Simulation summary

crystal, case, method, remark, formation energy (against CH4(g) and H2(g)) [eV]
C2H5 adsorbed on Ru(0001) precovered with 1.3 hfac per nm², "1.59 nm² cell, hfac: hexafluoroacetylacetonate", r2SCAN+rVV10//rev-vdW-DF2, the same calculation in rev-vdW-DF2 missed its lab check on clean surfaces, 0.58